Computed values

According to PBE, ordered Ga$_{0.375}$Al$_{0.625}$Sb (Cm, monoclinic) has a formation energy from the elements of -0.16 eV atom⁻¹.
At the rev-vdW-DF2 level, a neutral Se-on-S antisite defect in NbPtSSe$_3$ (P3m1, trigonal) (24-atom host supercell, chemical potentials taken from the elemental phases) (remark: doubtful: it includes the strain energy of another functional's geometry) shows an E$_f$ of 0.53 eV.
According to HSE06@PBE, a (10-11)-oriented surface of corundum-type indium sesquioxide (thickness t = 4.6 Å) has a calculated E$_{gap}$ of 2.38 eV. When bulk In2O3 (corundum type, R-3c) is measured, the band gap is 3.0 eV (approximate).
At the PBEsol level, PdAu$_2$Ag (P2/m, monoclinic) shows a formation energy from the elements of -0.08 eV atom⁻¹.
According to HSE06@PBE, a (0 0 1)-oriented surface of monoclinic zirconium oxide (thickness t = 5.2 Å) has an ionization energy of 8.29 eV.
At the PBEsol level, the (10-11) surface of HfFe6Ge6 (P6/mmm) (7.5 Å film) (remark: not the ground state) shows a calculated E$_{gap}$ of 0.00 eV.
According to PBEsol, a (0 0 1)-oriented surface of ordered Na$_{0.5}$Li$_{0.5}$VO$_3$ (C2/c, monoclinic) (thickness t = 5.4 Å) has an ionization energy of 7.13 eV.
According to PBEsol+D3(BJ), a (10-10)-oriented surface of 4H-carborundum (10.7 Å layer with hydrogen surface passivation) has an electron affinity χ of 2.35 eV.